crystal  space group  case  functional  result
hexagonal ordered Pd2Ge0.75Si0.25  P-6m2  lattice fixed to that of Ni8Ge3Si  r2SCAN  density of states within about 0.4 eV of the Fermi level 0.299 states/eV per atom
orthorhombic ZnCoNiO4  Imma  -  PBEsol  density of states within about 0.4 eV of the Fermi level 0.382 states/eV per atom; spin polarisation near the Fermi level 58.31 %; largest spin moment on one atom 0.814 μB
beta-pyrochlore CsOs2O6  -  biaxial ε_∥ = +3%, (001) plane  PBEsol  density of states within about 0.4 eV of the Fermi level 0.624 states/eV per atom; energy relative to the unstrained cell 19.69 meV/atom; mean in-plane stress, positive in tension 7.152 GPa
orthorhombic Mg2ScV  Pmmm  spin polarization neglected  PBEsol  density of states within about 0.4 eV of the Fermi level 1.441 states/eV per atom